{"compound": "HfN", "space_group": "Fm-3m", "system": "slip by 1/2[1-10] on (110)", "method": "PBEsol on r²SCAN geometries", "remark": "not checked against measurements", "γ_usf with in-plane atomic positions held fixed and relaxation along the plane normal [mJ/m²]": 1465}
{"compound": "outward diffusive transport of nitrogen at the stepped (211)-oriented Ir surface", "system": "N coverage 1.4 nm⁻², lowest-energy subsurface site (depth ≤ 2.15 Å) → lowest-energy adsorption site", "method": "rev-vdW-DF2 + harmonic transition-state theory", "log₁₀[k(200 °C)/s⁻¹]": 11.7, "log₁₀[k(300 °C)/s⁻¹]": 12.0, "log₁₀[k(400 °C)/s⁻¹]": 12.1}
{"compound": "bare Cu(111) versus β-Si3N4(0001) with 6.0 OH and 6.0 NH per nm²", "system": "initial uptake of Hf(NO3)4 with no inhibitor, precursor at 10 Pa", "method": "transition-state theory on rev-vdW-DF2//r²SCAN+rVV10 (no better than guessing on published processes)", "remark": "this method missed its lab check on sticking probabilities; first steps on ideal surfaces, not a film's selectivity; the limits are for a further step that takes 1 s or no time; the slab has a lower form; this approach missed its lab check on selectivity; uptake on Cu(111) may be too high; uptake on hydroxylated Si3N4 may be too high", "lower bound of log10 of the Cu(111)-to-hydroxylated-Si₃N₄ uptake-rate ratio at 150 °C": 0.0, "upper bound on log10 of the Cu(111):hydroxylated Si₃N₄ uptake-rate ratio at 150 °C": 2.3}
{"compound": "hexagonal TaN", "space_group": "P-62m", "system": "one Cl atom captured by the Ta monovacancy, minimum-energy V_Ta site, local environment of Cl: 1 Ta, 6 N", "method": "r²SCAN", "Bader charge on Cl [e]": -0.57, "Cl Bader volume [Å³]": 17.0}
{"compound": "Sc-substituted polar orthorhombic ZrO₂ with Sc on 6.25% of cation sites and 1.56% of the O sites vacant to compensate it", "system": "+1% biaxial strain relative to the polar phase's (001) plane, lowest-energy orientation for this phase, one Zr₃₀Sc₂O₆₃ SQS cell", "method": "HSE06 on r²SCAN+rVV10 geometries", "remark": "not checked against measurements", "calculated band gap Eg (counting any defect levels) [eV]": 4.95}
{"compound": "gaseous CH3CH2CCH", "method": "PBE0-D3(BJ)", "permanent electric dipole moment [D]": 0.86, "highest occupied molecular orbital energy [eV]": -7.67, "calculated ε_LUMO − ε_HOMO [eV]": 7.51, "vibrational energy at 0 K [kJ/mol]": 222.8, "absolute entropy at 298 K and standard pressure [J/(mol K)]": 289}
{"compound": "W(CO)₆/fluorinated m-HfO₂(-111) (18.3 F nm⁻²)", "system": "intact molecule, surface coverage 0.76 nm^-2", "method": "ωB97M-V//r²SCAN+rVV10", "remark": "not checked against measurements; the surface is metastable, as it has a lower form; a bond of the surface opens", "ΔE_ads (negative means binding) [eV]": -0.74}
{"compound": "reaction TiNI* + H* → TiN* + HI* on N/Ti-terminated TiN(100)", "method": "harmonic transition-state theory on RPBE//rev-vdW-DF2", "remark": "no saddle, and the path may rise further", "log10 of the forward rate coefficient in s⁻¹ per surface site at 200 °C, for unit coverages of the reactants": -10.8, "log10 of the forward rate coefficient in s⁻¹ per surface site at 300 °C, for unit coverages of the reactants": -6.4, "log10 of the forward rate coefficient in s⁻¹ per surface site at 400 °C, for unit coverages of the reactants": -3.6, "log10 of the backward rate constant in site⁻¹ s⁻¹ at 300 °C and unit coverages": 13.1}
{"compound": "Al-substituted polar orthorhombic ZrO₂ with Al on 6.25% of cation sites and 1.56% of the O sites vacant to compensate it", "system": "fully relaxed at zero stress, one Zr₃₀Al₂O₆₃ special quasirandom structure, uniform switching path that exchanges the polar and spacer layers", "method": "GGA-PBEsol", "remark": "the same calculation in r2SCAN+rVV10 missed its lab check; real films switch at far lower fields", "intrinsic coercive field from max. dE/dP along the path, forward switching [MV/cm]": 4.9, "Ec,int from the path's maximum slope, backward direction [MV/cm]": 2.5}
{"compound": "gas-phase abstraction Ru(C6H6)(chd) + CH3 → Ru(cyclo[CH2CHCHCHCHCH])(C6H6) + CH4", "system": "chd: 1,3-cyclohexadiene", "method": "PBE0-D3(BJ)//ωB97X-D3(BJ)", "remark": "the same calculation in ωB97M-V missed its lab check on transition metals' reaction enthalpies", "298 K reaction enthalpy [kJ/mol]": -78.8}
{"compound": "monoclinic InGaZnO₄", "space_group": "P2/m", "system": "complex formed by a Zn monovacancy and a Hf atom occupying an In lattice site, Ga and Zn ordered in rows, charge 0, spin 1/2, on the In site with 6 O at a mean 2.19 Å, about C1 symmetry, nucleus: O with 1 Ga at 1.89 Å and 1 Zn at 1.99 Å, with the most spin", "method": "HSE", "remark": "this charge is never the stable one", "smallest-magnitude principal value of the ¹⁷O hyperfine tensor [MHz]": 79.9, "¹⁷O HFC principal value Aii (second largest in magnitude) [MHz]": 81.2, "¹⁷O HFC principal value Aii (greatest in magnitude) [MHz]": -303, "core correction A1c to the ¹⁷O Fermi-contact hyperfine coupling [MHz]": 110}
{"compound": "polar orthorhombic (Pca21) Hf0.5Zr0.5O2 with Bi on 18.8% of the cation sites and compensating vacancies on 4.69% of the O sites", "system": "stress-free, one quasi-random Hf13Zr13Bi6O61 cell, single domain, axis 1 the long one and 3 along the polarization as counted from fluorite", "method": "GGA-PBEsol", "remark": "not checked against measurements; the polar phase is strongly distorted; uncertain, as one strain is very soft", "piezoelectric coefficient d33 [pm/V]": 3.4, "piezoelectric coefficient d31 [pm/V]": 1.8, "piezoelectric coefficient d32 [pm/V]": -10.3, "piezoelectric coefficient d15 [pm/V]": -0.7, "piezoelectric coefficient d24 [pm/V]": 8.3}
{"compound": "amorphous Al₂O₃ surface with F at an areal density of 7.2 atoms/nm²", "system": "O atom (bonded to C, and to Al of the surface) of intact adsorbed acetic acid, at a coverage of 0.90/nm²", "method": "PBEsol ΔSCF on r²SCAN+rVV10 geometries", "remark": "not checked against measurements; one small patch, and a learned potential made the glass; the surface is metastable, as it has a lower form", "chemical shift ΔEb of the oxygen 1s binding energy relative to oxygen bonded to carbon in AcOH vapour [eV]": 1.79}
{"compound": "wurtzite AlN with 16.7% Be and 16.7% Zr on the cation sublattice", "system": "fully relaxed, single Al₃₂Be₈Zr₈N₄₈ SQS", "method": "r²SCAN+rVV10", "longitudinal sound velocity v33^D [km/s]": 9.07}
{"compound": "interstitial molecular O₂ in amorphous In-Ga-Zn-O with In:Ga:Zn of 2:3:1", "system": "charge -1, as a superoxide ion, with O bonded to In at 2.18 Å, and O bonded to Ga at 2.04 Å", "method": "r²SCAN", "remark": "a learned potential made the glass", "d_O–O [angstrom]": 1.316, "highest harmonic frequency from a partial Hessian of the defect atoms only [cm⁻¹]": 1222, "average net Bader charge on that O [e]": -0.39}
{"compound": "amorphous SiO2 with 4.1 OH per nm²", "system": "reaction O-H* + HfCp(NMe2)3 → O-Hf(C5H5)(NMe2)2* + HNMe2 (HfCp(NMe2)3 = (cyclopentadienyl)tris(dimethylamido)hafnium) at a full inhibitor layer of (dimethylamino)trimethylsilane (bound by SiMe3(NMe2) + H* → SiC3H9* + C2H7N; 2.8 per nm²), 1.45 nm² cell, gas at 10 Pa", "method": "transition-state theory on r²SCAN+rVV10", "remark": "not checked against measurements; a spectator ligand has slipped on or left its metal; from a constrained structure, not a true saddle; one patch of a glass that a learned potential made; the slab has a lower form; with estimated vibrations", "log10 of the net rate per site in s⁻¹ at 150 °C, for this reaction in the absence of competing ones": -25.3, "log10 of the net rate per site in s⁻¹ at 250 °C, for this reaction in the absence of competing ones": -21.4, "log10 of the net rate per site in s⁻¹ at 350 °C, for this reaction in the absence of competing ones": -18.8}
{"compound": "amorphous In-Ga-Zn oxide (In:Ga:Zn = 1:3:6)", "system": "7 In atoms, defect-free, quenched sample 1", "method": "r²SCAN", "remark": "such values missed their lab check, which had only other elements; a learned potential made the glass", "site-averaged absolute value of C_Q for ¹¹⁵In (all In sites) [MHz]": 182, "mean absolute ¹¹⁵In quadrupolar coupling constant C_Q over the 3 sites coordinated by 5 O atoms [MHz]": 234, "mean absolute ¹¹⁵In quadrupolar coupling constant C_Q over the 3 sites coordinated by 6 O atoms [MHz]": 115}
{"compound": "TiO₂(001) (anatase, hydroxylated, terminal OH at 4.7 nm⁻²)", "system": "Si atom (in C3H9Si; bonded to 3 C, and to O of the surface) of the adsorbed product of the step O-H* + SiMe3(NMe2) → O-SiMe3* + HNMe2, at a coverage of 0.78/nm²", "method": "HSE06 ΔSCF on r²SCAN+rVV10 geometries", "remark": "its lab check passed, but had no case like this; the real surface's full reconstruction is left out; the product may have lower forms", "Si 2p3/2 BE (vs. E_vac of the adsorbate-free surface, one-point calibration to experiment) [eV]": 106.00}
{"compound": "As substituting for Si at the coincidence interface of B20 CoSi(001) with O-terminated α-quartz SiO2(0001)", "system": "substituting on the most open Si site, one solute atom per 1.54 nm², matched at 8:7 surface cells, rotated by 0°, SiO2 strained by 2.9% and 1.8%", "method": "r²SCAN", "remark": "not checked against measurements; an idealized interface, with no sites tried inside the SiO2; the partner has distorted; the host has moments that may be an artifact; the interface was relaxed in a higher electronic state", "energy change on moving the solute from a substitutional site in bulk CoSi to the segregation site [eV]": -1.07}
{"compound": "zincblende SiGe", "system": "complex formed by a Sb atom occupying a Si lattice site and a B atom occupying a Ge lattice site, atomically ordered alloy, global-minimum geometry for each charge state q", "method": "HSE", "remark": "not checked against measurements", "lowest principal value of the force dipole tensor at defect charge q = 0 (positive when it dilates the crystal) [eV]": -5.3, "second-largest principal component of the elastic dipole tensor for charge state 0 (positive if the defect expands the lattice) [eV]": -5.3, "largest principal value of the elastic dipole tensor in charge state 0 (positive for lattice expansion) [eV]": -3.5}
{"compound": "short-circuited RhAl(001)/Al₀.₆₇Sc₀.₃₃N(0001)/RhAl(001) capacitor with a wurtzite film and Al-terminated electrodes", "system": "monodomain layer 8 cation planes thick, lower-fraction cation ordered into zigzag chains, abrupt junctions, RhAl (CsCl prototype) strained to be commensurate with the layer", "method": "RPBE on r²SCAN+rVV10 geometries", "remark": "the same calculation in HSE06 missed its lab check; the electrode is strained by up to 5.3%", "electron injection barrier at the electrode from which the polarization points away [eV]": 0.35, "n-type Schottky barrier with polarisation pointing towards the interface [eV]": 1.37, "hole injection barrier at the electrode from which the polarization points away [eV]": 2.75, "φBp at the interface where P points from the film into the electrode [eV]": 1.72}
{"compound": "the gas-phase ion-pair formation e⁻ + RuCpCl(CO) → RuCl(CO)⁻ + Cp⁺ + e⁻", "method": "ωB97M-V//ωB97X-D3(BJ)", "remark": "not checked against measurements", "0 K thermochemical threshold energy [eV]": 9.93}
{"compound": "gas-phase reaction HCl + SiF(OSiH3)3 → HF + SiCl(OSiH3)3", "system": "second reactant: a molecular model of a fluoride; surface modeled: silica", "method": "ωB97X-D3(BJ)", "singlet TS entropy relative to isolated reactants (T = 298 K, p = 1 bar) [J/(mol K)]": -159.1, "zero-point energy of the singlet transition state relative to the separated reactants [kJ/mol]": 7.8}
{"compound": "isolated system of one neutral rhodium atom and one neutral thallium atom", "system": "b = 0 trajectory on the lowest electronic state found, as a function of relative translational energy", "method": "scalar-relativistic r²SCAN", "remark": "not checked against measurements", "minimum approach distance at an energy of 300 eV [angstrom]": 0.998, "minimum approach distance at an energy of 1000 eV [angstrom]": 0.750, "minimum approach distance at an energy of 3000 eV [angstrom]": 0.551}